Calculated properties

[PBEsol] Bi3Hf2Cu (space group P-4m2, no. 115), Sb_Bi (8-fold site), 1-in-12 replacement: energy of substitution = -0.7 eV
[HSE06] GaAl3As3Sb (space group P3m1), neutral Al-on-Sb antisite, 32-atom cell: calculated highest occupied to lowest unoccupied eigenvalue gap = 0.000 eV